First-principles data

Task: estimate the DFT-r2SCAN result for ThFe2Ge2 (I4/mmm).
Answer: density of electronic states g(E) within roughly 0.4 eV on either side of the Fermi level 0.682 states/eV per atom

Task: estimate the DFT-PBEsol result for Al-site Sn (SnAl) (next to 1 C and 3 N) in Al8C3N4 (R-3m) (on 1 of 24 sublattice sites).
Answer: density of electronic states g(E) within roughly 0.4 eV on either side of the Fermi level 0.055 states/eV per atom

Task: estimate the optB88-vdW result for Sn6NiPd3 (P21/c).
Answer: density of electronic states g(E) within roughly 0.4 eV on either side of the Fermi level 0.431 states/eV per atom

Q: What does DFT-r2SCAN give for P-site Cl (ClP) (next to 6 Cr and 3 Nb) in CrNbP (P31m) (on 1 of 9 sublattice sites)?
A: The density of electronic states g(E) within roughly 0.4 eV on either side of the Fermi level is 0.669 states/eV per atom, the DOS spin polarization near E_F is -4.50 % and the max. atomic spin moment m_s is 1.926 μB.

Task: estimate the DFT-PBEsol result for a neutral interstitial H atom (H_i) in AuPd6Fe2 (Fmmm) (27-atom supercell).
Answer: density of electronic states g(E) within roughly 0.4 eV on either side of the Fermi level 0.787 states/eV per atom, DOS spin polarization near E_F -46.80 %, total spin magnetic moment of the cell 24.62 μB and max. atomic spin moment m_s 3.202 μB

Q: What does vdW-DF-cx give for Rh9Nb2Sc (P4/mmm)?
A: The density of electronic states g(E) within roughly 0.4 eV on either side of the Fermi level is 0.812 states/eV per atom.

Q: What does r²SCAN+SOC give for Pd-site Be (BePd) in cubic PdSe2 (on 1 of 16 sublattice sites)?
A: The density of electronic states g(E) within roughly 0.4 eV on either side of the Fermi level is 0.545 states/eV per atom.

Task: estimate the DFT-HSE06 result for Al-site Sn (SnAl) (4-fold site) in Al5InBa5 (P-6m2) (on 1 of 15 sublattice sites).
Answer: density of electronic states g(E) within roughly 0.4 eV on either side of the Fermi level 0.523 states/eV per atom

Q: What does DFT-HSE06 give for Ta-site Ti (TiTa) in Mo3W2Ta (P4/mmm) (on 1 of 4 sublattice sites)?
A: The density of electronic states g(E) within roughly 0.4 eV on either side of the Fermi level is 0.393 states/eV per atom.

Q: What does MS0 give for AlCoNb (Pnma)?
A: The density of electronic states g(E) within roughly 0.4 eV on either side of the Fermi level is 0.718 states/eV per atom.

Q: What does DFT-HSE06 give for RuNiLaGe2 (F222)?
A: The density of electronic states g(E) within roughly 0.4 eV on either side of the Fermi level is 0.348 states/eV per atom, the G_VRH is 78.72 GPa, the Young's modulus E in the Hill approximation is 194.9 GPa, the elastic tensor component C11 is 230.5 GPa, the elastic tensor component C12 is 87.93 GPa and the elastic tensor component C13 is 83.48 GPa.

Q: What does DFT-r2SCAN give for B-site C (CB) in NbSc2B6 (P6/mmm) (5.56% C substitution)?
A: The density of electronic states g(E) within roughly 0.4 eV on either side of the Fermi level is 0.141 states/eV per atom.

Q: What does DFT-r2SCAN give for Cu substituting for W in WAl5 (P6322) (1 in 6)?
A: The density of electronic states g(E) within roughly 0.4 eV on either side of the Fermi level is 0.272 states/eV per atom.

Q: What does DFT-r2SCAN give for O-site N (N_O) in VBaO2H (Pmmm) (on 1 of 12 sublattice sites)?
A: The density of electronic states g(E) within roughly 0.4 eV on either side of the Fermi level is 0.253 states/eV per atom, the DOS spin polarization near E_F is 98.16 %, the total spin magnetic moment of the cell is 11 μB and the max. atomic spin moment m_s is 1.783 μB.

Task: estimate the DFT-r2SCAN result for Sb-site Pb (PbSb) in ZrYSb (I4/mmm) (on 1 of 10 sublattice sites).
Answer: density of electronic states g(E) within roughly 0.4 eV on either side of the Fermi level 0.927 states/eV per atom

Task: estimate the EV93 result for a neutral Y antisite on the Sc site (YSc) in ScYMg14 (P4/mmm) (64-atom supercell).
Answer: density of electronic states g(E) within roughly 0.4 eV on either side of the Fermi level 0.504 states/eV per atom

Task: estimate the DFT (LDA) result for In-site Sn (SnIn) in InZr2C (R-3m) (on 1 of 7 sublattice sites).
Answer: density of electronic states g(E) within roughly 0.4 eV on either side of the Fermi level 0.335 states/eV per atom

Q: What does DFT (LDA) give for Sr substituting for Ti (6-fold site) in TiO (P-62m) (1 in 18)?
A: The density of electronic states g(E) within roughly 0.4 eV on either side of the Fermi level is 0.210 states/eV per atom.

Q: What does r²SCAN-L give for a neutral Hf antisite on the In site (HfIn) (next to 4 Hf, 4 In and 4 Sc) in In3HfSc2 (P4/mmm) (24-atom supercell)?
A: The density of electronic states g(E) within roughly 0.4 eV on either side of the Fermi level is 0.869 states/eV per atom.

Q: What does vdW-DF give for NaOsO3 (Pnma)?
A: The density of electronic states g(E) within roughly 0.4 eV on either side of the Fermi level is 0.632 states/eV per atom.

Task: estimate the DFT-r2SCAN result for W substituting for Cr in Cr3C2 (R-3c) (1 in 24).
Answer: density of electronic states g(E) within roughly 0.4 eV on either side of the Fermi level 0.977 states/eV per atom

Q: What does DFT-HSE06 give for a neutral Zn vacancy (VZn) (6-fold site) in Zn6Cu6Mg (P6/mmm) (39-atom supercell)?
A: The density of electronic states g(E) within roughly 0.4 eV on either side of the Fermi level is 0.239 states/eV per atom.

Q: What does DFT-r2SCAN give for Sn6Au3Ni2Co (C2/m)?
A: The density of electronic states g(E) within roughly 0.4 eV on either side of the Fermi level is 0.455 states/eV per atom.

Q: What does DFT-PBEsol give for a neutral Te antisite on the In site (TeIn) (next to 3 S and 3 Te) in Ga2In2STe3 (R3m) (32-atom supercell)?
A: The density of electronic states g(E) within roughly 0.4 eV on either side of the Fermi level is 0.405 states/eV per atom.

Task: estimate the DFT-r2SCAN result for a neutral Au antisite on the In site (AuIn) (site 1 of 3) in Sn2In3Au4Sb (P3m1) (30-atom supercell).
Answer: density of electronic states g(E) within roughly 0.4 eV on either side of the Fermi level 0.372 states/eV per atom

Task: estimate the DFT-r2SCAN result for W-site Cr (Cr_W) in trirutile V2WO6 (on 1 of 4 sublattice sites).
Answer: density of electronic states g(E) within roughly 0.4 eV on either side of the Fermi level 0.329 states/eV per atom, DOS spin polarization near E_F 99.10 %, total spin magnetic moment of the cell 16 μB and max. atomic spin moment m_s 2.481 μB

Q: What does WC give for Ca8As5P (I-4)?
A: The density of electronic states g(E) within roughly 0.4 eV on either side of the Fermi level is 0.657 states/eV per atom.

Task: estimate the DFT-HSE06 result for Mg substituting for Al (site 6 of 6) in Ga2Al6N7P (P3m1) (1 in 18).
Answer: density of electronic states g(E) within roughly 0.4 eV on either side of the Fermi level 0.019 states/eV per atom

Task: estimate the GFN1-xTB (tight binding) result for a neutral S vacancy (VS) (site 6 of 6) in SnMo3S6Se2 (P3m1) (36-atom supercell).
Answer: density of electronic states g(E) within roughly 0.4 eV on either side of the Fermi level 0.137 states/eV per atom

Task: estimate the optB88-vdW result for Ir3S8 (R-3).
Answer: density of electronic states g(E) within roughly 0.4 eV on either side of the Fermi level 0.269 states/eV per atom

Task: estimate the DFT-r2SCAN result for Hf substituting for Pd (next to 9 Pd and 5 Ti) in Ti3Pd5 (P4/mmm) (1 in 20).
Answer: density of electronic states g(E) within roughly 0.4 eV on either side of the Fermi level 0.839 states/eV per atom

Q: What does vdW-DF2 give for As-site Zn (ZnAs) in Pt3La2As (Fmmm) (on 1 of 6 sublattice sites)?
A: The density of electronic states g(E) within roughly 0.4 eV on either side of the Fermi level is 0.532 states/eV per atom.